Computed values

| compound | space group | system | theory | remark | result |
|---|---|---|---|---|---|
| K2PdO2 | Cmc21 | - | r²SCAN | - | volume 16.5 Å^3/atom |
| Si2 Ti1 Zr2 | P4/mbm, tetragonal | at the lattice parameters of TiTa$_{2}$Si$_{2}$ | SCAN | - | near-Fermi-level density of states (DOS, window half-width ≈ 0.2 eV) 0.845 states/eV per atom |
| As4 Cd1 Mg1 Sn2 | I$\bar{4}$, tetragonal | - | HISS | - | electron effective mass 0.08 m₀ |
| FrAgO2 | Cmcm | - | r²SCAN | - | volume 25.4 Å^3/atom |
| Cr1 W1 Zr4 | P4/mmm, tetragonal | at the lattice parameters of Ta$_{4}$WCr | SCAN+rVV10 | doubtful | magnetization M 0.19 μ_B/atom |
| Bi2 Ca1 O4 | C2/m, monoclinic | - | rVV10 | - | highest Γ-point phonon frequency of the simulation cell 626.2 cm⁻¹ |
| Al2 N2 Nb1 Ti3 | P3m1, trigonal | - | HISS+SOC | - | near-Fermi-level density of states (DOS, window half-width ≈ 0.2 eV) 0.322 states/eV per atom |
| ordered AlSb$_{0.2}$As$_{0.8}$ | Immm, orthorhombic | - | HSE | - | volume 19.1 Å^3/atom |
| Nb | Fddd, orthorhombic | - | optB88-vdW | without LO-TO splitting | ω$_{max}$(Γ) 220 cm⁻¹ |
| C1 Ga2 Mn2 Y1 | P4/mmm, tetragonal | - | r²SCAN | - | volume 15.0 Å^3/atom |
| LuScAl4S8 | C2/m | - | TM | - | near-Fermi-level density of states (DOS, window half-width ≈ 0.4 eV) 0.324 states/eV per atom |
| TiRhAs | F-43m | -1% uniaxial strain along [111] | HSE | - | calculated E$_{gap}$ 1.59 eV |